| Crystal | Symmetry | Functional | Result |
|---|---|---|---|
| GeBiSbTe4 | R3m | LDA | elastic constant C13 28.38 GPa; elastic constant C33 55.16 GPa; elastic constant C44 37.44 GPa; ν_H 0.224 |
| ordered In₀.₅Ga₀.₅S₀.₅Se₀.₅ | R3m | LDA | elastic constant C13 14.10 GPa; elastic constant C33 36.44 GPa; elastic constant C44 12.16 GPa |
| InGaS3 | R32 | GGA-PBEsol | elastic constant C13 54.01 GPa; elastic constant C33 131.3 GPa; elastic constant C44 20.62 GPa; ν_H 0.356; longitudinal wave velocity of the polycrystalline aggregate 5.132 km s⁻¹; S-wave velocity of the polycrystalline material 2.428 km s⁻¹ |
| Li₄AgCl₅ | I4/mmm | GGA-PBEsol | elastic constant C13 21.21 GPa; elastic constant C33 68.97 GPa; elastic constant C44 13.48 GPa; ν_H 0.300; longitudinal wave velocity of the polycrystalline aggregate 4.579 km s⁻¹; S-wave velocity of the polycrystalline material 2.448 km s⁻¹ |
| PdNiBi₂ | P-3m1 | GGA-PBEsol | elastic constant C13 86.16 GPa; elastic constant C33 136.2 GPa; elastic constant C44 49.61 GPa |
| ordered AlP₀.₄As₀.₆ | R3m | GGA-PBEsol | elastic constant C13 41.36 GPa; elastic constant C33 150.8 GPa; elastic constant C44 36.71 GPa; ν_H 0.272; H_V (empirical estimate) 6.314 GPa; longitudinal wave velocity of the polycrystalline aggregate 6.465 km s⁻¹ |
| WMoTe4 | P-6m2 | optB88-vdW | elastic constant C13 11.21 GPa; elastic constant C33 40.47 GPa; elastic constant C44 13.48 GPa |
| TiTaC | R3m | GGA-PBEsol | elastic constant C13 120.5 GPa; elastic constant C33 312.8 GPa; elastic constant C44 16.04 GPa; ν_H 0.393 |
| Ga4TeSe2S | P3m1 | PBE+D3(BJ) | elastic constant C13 12.43 GPa; elastic constant C33 35.98 GPa; elastic constant C44 11.85 GPa |
| ordered In₀.₂Ga₀.₄Al₀.₄As | I-4m2 | GGA-PBEsol | elastic constant C13 50.53 GPa; elastic constant C33 101.3 GPa; elastic constant C44 47.93 GPa |
| RuIrZnSn | P4mm | GGA-PBEsol | elastic constant C13 159.9 GPa; elastic constant C33 331.0 GPa; elastic constant C44 95.59 GPa; ν_H 0.320; longitudinal wave velocity of the polycrystalline aggregate 4.975 km s⁻¹; S-wave velocity of the polycrystalline material 2.561 km s⁻¹ |
| ordered ZnS₀.₈Te₀.₂ | I-4m2 | GGA-PBE | elastic constant C13 51.29 GPa; elastic constant C33 86.50 GPa; elastic constant C44 39.28 GPa |
| SnSi5C6 | P3m1 | GGA-PBEsol | elastic constant C13 61.40 GPa; elastic constant C33 497.1 GPa; elastic constant C44 128.7 GPa |
| ordered ZnSe₀.₅Te₀.₅ | P3m1 | GGA-PBEsol | elastic constant C13 32.40 GPa; elastic constant C33 110.6 GPa; elastic constant C44 20.87 GPa |
| ordered AlP₀.₅As₀.₅ | R3m | GGA-PBEsol | elastic constant C13 42.47 GPa; elastic constant C33 152.8 GPa; elastic constant C44 37.23 GPa |
| LiSbTe2 | P-3m1 | GGA-PBE | elastic constant C13 17.16 GPa; elastic constant C33 45.29 GPa; elastic constant C44 19.03 GPa; ν_H 0.248; longitudinal wave velocity of the polycrystalline aggregate 3.183 km s⁻¹; S-wave velocity of the polycrystalline material 1.843 km s⁻¹ |